First-principles data

cubic Co3O4, under 1.5 GPa
functional: DFT (PBE)
magnetic moment: 0.00 μB per atom

FeNaO4V (Cmcm, #63)
functional: DFT (r2SCAN)
magnetic moment: 0.00 μB per atom

Co3PdB2 (Fmm2), +3% uniaxial strain along [001], other dimensions held
functional: RPBE
magnetic moment: 0.59 μB per atom

CCo2FeSn (P4/mmm, #123), +3.38% shear deformation between [001] and [110]
functional: DFT (PBEsol)
magnetic moment: 0.44 μB per atom